Computed values

With transition-state theory on r2SCAN+rVV10, we obtain for an isolated Ni adatom on Cu(100) (remark: this method missed its lab check on barriers) a Γ_hop per path in the easiest direction at 25 °C of 13 s⁻¹, a Γ_hop per path in the easiest direction at 100 °C of 2600 s⁻¹, a Γ_hop per path in the easiest direction at 250 °C of 1.1e+06 s⁻¹ and a Γ_hop per path in the easiest direction at 400 °C of 3.1e+07 s⁻¹.